Calculated properties

Formula; Space group; Functional; Electrons per atom (filled shells, Er 5d); Band centre from the Fermi level (filled shells, Er 5d) [eV]; Electrons per atom (filled shells, Zn 3d); Band centre from the Fermi level (filled shells, Zn 3d) [eV]
Er₂Zn₁₇; R-3m; r2SCAN; 3.1; -2.23; 10; -7.82